Au4Ag3 (space group I4/mmm) by SevenNet-l3i5 (machine-learned potential) (remark: without LO-TO splitting) -> highest optical phonon frequency at Γ 147 cm-1
Sn2Ge2SSe3 (space group Pm), +2% biaxial strain in the (001) plane by rVV10 (remark: without LO-TO splitting) -> highest optical phonon frequency at Γ 237 cm-1
merenskyite (palladium ditelluride), -2.25% strain applied along the [0001] axis by r2SCAN meta-GGA -> theoretical electronic band gap 0.00 eV; vs lab value: unstrained PdTe2 (C6, P-3m1): band gap 0 eV (a metal, no gap)
Sn3Si5 (space group R3m) by HSE06 hybrid DFT -> theoretical electronic band gap 0.51 eV
La6Sn2ON (space group Fm-3m) by SevenNet-l3i5 (machine-learned potential) -> formation energy from the elements -1.31 eV atom⁻¹
Bi2VSbO8 (space group I-4), under an applied pressure of 20 GPa by GGA-PBEsol -> lowest optical-branch frequency at the BZ center (negative for an imaginary mode) 28.50 cm-1, ⟨ε_∞⟩ 7.260, zero-frequency electronic refractive index (directional average) 2.694, optical birefringence (extraordinary minus ordinary) -0.111
InB3N4 (space group Pm) by PET-MAD-S 1.6 (machine-learned potential) -> isotropic shear modulus μ (Hill approximation) 117.2 GPa, E_Hill 300.3 GPa, Poisson's ratio (Voigt–Reuss–Hill average) 0.281, polycrystalline longitudinal sound velocity 8.887 km s⁻¹, isotropic aggregate V_S 4.907 km s⁻¹, Debye temperature from elastic constants 792.6 K
TiTaWAl (space group F-43m) by GGA-PBEsol (remark: doubtful: the average over energy may be far from the value at the Fermi level itself, and can even change the other way) -> average DOS within approximately ±0.2 eV of the Fermi level 0.390 states/eV per atom